Q: What does TASK give for interstitial H near the Si(001)/HfO2 interface (0.8 Å into the amorphous HfO2 from interface 2, the lower (001) face of Si against HfO2, bonded to 1 O at charge +1, bonded to 2 Hf at charge -1) (remark: one site in one model; its rebonding leaves an atom further out short of a bond; its depth differs with its charge; the same calculation in HSE06 missed its lab check)?
A: The Hubbard U of the defect level, U_eff, with q = 0 as the middle charge state is -2.11 eV.

Task: estimate the HSE06 result for O at an interstitial site near the interface between (1-100)-oriented 4H-SiC and its SiO2 overlayer (0.1 Å into the amorphous SiO2 from interface 2, bonded to 3 Si at charge +2, bonded to 2 Si at charge -2) (remark: one site in one model; includes a wider rearrangement of the stack; the defect moves or rebonds away from this site; its depth differs with its charge; this method missed its lab check).
Answer: Hubbard U of the defect level, U_eff, with q = +1 as the middle charge state 0.36 eV

Task: estimate the HISS result for La replacing Si near the interface of Si4O5N2 on Si(001) (1.5 Å into the amorphous Si4O5N2 from interface 2, at a site bonded to 1 N + 3 O) (remark: one site in one model; the same calculation in HSE06 missed its lab check).
Answer: Hubbard U of the defect level, U_eff, with q = 0 as the middle charge state 0.97 eV

Q: What does TASK give for near-interfacial N_i defect in a SiO2/Si3N4 stack (1.1 Å into the amorphous SiO2 from interface 2, bonded to 1 N + 1 Si at charge +1, bonded to 3 Si at charge -3) (remark: one site in one model; its depth differs with its charge; the same calculation in HSE06 missed its lab check)?
A: The Hubbard U of the defect level, U_eff, with q = 0 as the middle charge state is -0.14 eV.

Task: estimate the TASK result for the O interstitial near the amorphous Al2O3/bixbyite In2O3(001) interface (0.0 Å into the amorphous Al2O3 from interface 2, bonded to 1 Al + 1 In + 1 O at charge +2, bonded to 4 In at charge -2) (remark: one site in one model; not converged with the cell's size; the same calculation in HSE06 missed its lab check).
Answer: Hubbard U of the defect level, U_eff, with q = +1 as the middle charge state 0.50 eV

Task: estimate the HISS result for Ga on As's site near the interface of Al2O3 on cation-terminated In0.5Ga0.5As(001) (0.7 Å into the In0.5Ga0.5As from interface 2, the lower cation-terminated (001) face of In0.5Ga0.5As against Al2O3, at a site bonded to 2 Ga + 2 In) (remark: one site in one model; includes a wider rearrangement of the stack; not converged with the cell's size; its depth differs with its charge; the same calculation in HSE06 missed its lab check).
Answer: Hubbard U of the defect level, U_eff, with q = -1 as the middle charge state -0.34 eV

Task: estimate the HSE06 result for O vacancy close to the Si(001)/HfSiO4 interface (7.1 Å into the amorphous HfSiO4 from interface 1, the upper (001) face of Si against HfSiO4, at a site bonded to 2 Hf + 1 Si) (remark: one site in one model; a nearby site is lower; a lower state of another sort isn't counted; not converged with the cell's size; a lower structure may be missing; this method missed its lab check).
Answer: Hubbard U of the defect level, U_eff, with q = +1 as the middle charge state -1.74 eV

Task: estimate the r²SCAN result for a near-interface Si vacancy in SiO2/Si0.75Ge0.25(110) with the Si0.75Ge0.25 strained to match Si (8.7 Å into the Si0.75Ge0.25 from interface 1, at a site bonded to 4 Si) (remark: one site in one model; a nearby site is lower; a lower state of another sort isn't counted; not converged with the cell's size; the same calculation in HSE06 missed its lab check).
Answer: Hubbard U of the defect level, U_eff, with q = +1 as the middle charge state 0.13 eV and Hubbard U of the defect level, U_eff, with q = 0 as the middle charge state 0.60 eV

Task: estimate the HSE06 result for SiO2/GaN(1-100) interface with a nearby nitrogen vacancy (0.5 Å into the GaN from interface 1, at a site bonded to 3 Ga + 1 Si) (remark: one site in one model; this method missed its lab check).
Answer: Hubbard U of the defect level, U_eff, with q = -2 as the middle charge state 0.52 eV

Task: estimate the HSE06 result for hydrogen interstitial near the heterointerface of an amorphous Y2O3 film on amorphous SiO2 (1.3 Å into the amorphous SiO2 from interface 1, bonded to 1 O at charge +1, bonded to 1 Si at charge -1) (remark: one site in one model; includes a wider rearrangement of the stack; not converged with the cell's size; this method missed its lab check).
Answer: Hubbard U of the defect level, U_eff, with q = 0 as the middle charge state -4.80 eV

Q: What does HSE06 give for V_Ge close to the interface between pseudomorphic Ge and Si(001) (3.6 Å into the Ge from interface 1, at a site bonded to 4 Ge) (remark: one site in one model; this method missed its lab check)?
A: The Hubbard U of the defect level, U_eff, with q = -1 as the middle charge state is 0.20 eV.

Task: estimate the HISS result for the oxygen vacancy (V_O) close to the interface of arsenic-terminated GaAs(001) with Al2O3 (2.5 Å into the amorphous Al2O3 from interface 1, the upper As-terminated (001) face of GaAs against Al2O3, at a site bonded to 3 Al) (remark: one site in one model; a lower structure may be missing; the same calculation in HSE06 missed its lab check).
Answer: Hubbard U of the defect level, U_eff, with q = +1 as the middle charge state -0.36 eV

Q: What does TASK give for a near-interfacial F_i defect in the SiO2-on-Si(001) structure (model #2) (1.3 Å into the Si from interface 1, bonded to 2 Si at charge +1, bonded to 1 Si at charge -1) (remark: one site in one model; includes a wider rearrangement of the stack; its rebonding leaves an atom further out short of a bond; the defect moves or rebonds away from this site; its depth differs with its charge; the same calculation in HSE06 missed its lab check)?
A: The Hubbard U of the defect level, U_eff, with q = 0 as the middle charge state is -0.04 eV.

Task: estimate the TASK result for a Ga vacancy near the interface of HfO2 on GaN(0001) (4.2 Å into the GaN from interface 2, the N face, (000-1), of GaN against HfO2, at a site bonded to 4 N) (remark: one site in one model; the defect moves or rebonds away from this site; includes a wider rearrangement of the stack; the same calculation in HSE06 missed its lab check).
Answer: Hubbard U of the defect level, U_eff, with q = +2 as the middle charge state -0.96 eV

Q: What does HSE06 give for N_O defect near the interface between amorphous Al2O3 and the amorphous In3GaZn2O8 beneath it (0.2 Å into the amorphous Al2O3 from interface 1, at a site bonded to 3 Al) (remark: one site in one model; not converged with the cell's size; this method missed its lab check)?
A: The Hubbard U of the defect level, U_eff, with q = +1 as the middle charge state is 0.23 eV.

Task: estimate the TASK result for Si_Al defect near the interface between amorphous Al2O3 and the amorphous SiO2 beneath it (4.9 Å into the amorphous Al2O3 from interface 2, at a site bonded to 5 O) (remark: one site in one model; includes a wider rearrangement of the stack; involves a charge at which the stack's own anions bond to each other; the same calculation in HSE06 missed its lab check).
Answer: Hubbard U of the defect level, U_eff, with q = +2 as the middle charge state -0.25 eV

Q: What does HISS give for O-vacancy defect near the interface of an amorphous HfO2 film on amorphous Al2O3 (4.1 Å into the amorphous HfO2 from interface 1, at a site bonded to 3 Hf) (remark: one site in one model; not converged with the cell's size; a lower structure may be missing; the same calculation in HSE06 missed its lab check)?
A: The Hubbard U of the defect level, U_eff, with q = +1 as the middle charge state is 0.20 eV.

Task: estimate the HISS result for O vacancy close to the Si(001)/Si2N2O interface (1.8 Å into the amorphous Si2N2O from interface 2, at a site bonded to 2 Si) (remark: one site in one model; the defect moves or rebonds away from this site; its rebonding leaves an atom further out short of a bond; the same calculation in HSE06 missed its lab check).
Answer: Hubbard U of the defect level, U_eff, with q = +1 as the middle charge state 1.57 eV

Q: What does r²SCAN give for N on O's site near the interface of SiO2 on the polar faces of Al0.25Ga0.75N (1.1 Å into the amorphous SiO2 from interface 1, the metal face, (0001), of Al0.25Ga0.75N against SiO2, at a site bonded to 1 Al + 1 Si) (remark: one site in one model; the same calculation in HSE06 missed its lab check)?
A: The Hubbard U of the defect level, U_eff, with q = +1 as the middle charge state is 0.81 eV and the Hubbard U of the defect level, U_eff, with q = 0 as the middle charge state is 1.24 eV.

Task: estimate the r²SCAN result for In on the As site near the interface of HfO2 on In-terminated InAs(001) (8.2 Å into the InAs from interface 1, the upper cation-terminated (001) face of InAs against HfO2, at a site bonded to 4 In) (remark: one site in one model; the same calculation in HSE06 missed its lab check).
Answer: Hubbard U of the defect level, U_eff, with q = 0 as the middle charge state 0.30 eV and Hubbard U of the defect level, U_eff, with q = -1 as the middle charge state 0.33 eV

Q: What does TASK give for a vacant O site near the interface of orthorhombic-phase HfO2(100) on amorphous SiO2 (4.4 Å into the amorphous SiO2 from interface 1, at a site bonded to 2 Si) (remark: one site in one model; not converged with the cell's size; the same calculation in HSE06 missed its lab check)?
A: The Hubbard U of the defect level, U_eff, with q = +1 as the middle charge state is 0.02 eV.

Task: estimate the HISS result for oxygen interstitial near the heterointerface of an amorphous HfO2 film on amorphous InGa3Zn2O8 (4.1 Å into the amorphous HfO2 from interface 2, bonded to 2 Hf + 1 O at charge 0, bonded to 5 Hf at charge -2) (remark: one site in one model; not converged with the cell's size; its depth differs with its charge; the same calculation in HSE06 missed its lab check).
Answer: Hubbard U of the defect level, U_eff, with q = -1 as the middle charge state -0.70 eV

Q: What does r²SCAN give for a silicon vacancy (V_Si) in the vicinity of the Si(001)-Si3N4 interface (2.5 Å into the Si from interface 1, at a site bonded to 4 Si) (remark: one site in one model; includes a wider rearrangement of the stack; the carrier is trapped on other atoms nearby; its rebonding leaves an atom further out short of a bond; not converged with the cell's size; the same calculation in HSE06 missed its lab check)?
A: The Hubbard U of the defect level, U_eff, with q = +1 as the middle charge state is 0.80 eV, the Hubbard U of the defect level, U_eff, with q = 0 as the middle charge state is 0.19 eV and the Hubbard U of the defect level, U_eff, with q = -1 as the middle charge state is 0.40 eV.

Task: estimate the TASK result for oxygen interstitial near the heterointerface of an amorphous HfO2 film on amorphous InGaZnO4 (0.7 Å into the amorphous InGaZnO4 from interface 1, bonded to 1 In + 1 O at charge +1, bonded to 1 Ga + 1 In + 1 Zn at charge -2) (remark: one site in one model; includes a wider rearrangement of the stack; the defect moves or rebonds away from this site; not converged with the cell's size; its depth differs with its charge; the same calculation in HSE06 missed its lab check).
Answer: Hubbard U of the defect level, U_eff, with q = -1 as the middle charge state -0.71 eV

Q: What does HSE06 give for oxygen interstitial near the heterointerface of an amorphous HfO2 film on amorphous InGaZn4O7 (2.4 Å into the amorphous HfO2 from interface 1, bonded to 3 Hf + 1 O at charge +2, bonded to 4 Hf at charge -2) (remark: one site in one model; includes a wider rearrangement of the stack; the defect moves or rebonds away from this site; not converged with the cell's size; this method missed its lab check)?
A: The Hubbard U of the defect level, U_eff, with q = -1 as the middle charge state is -1.64 eV.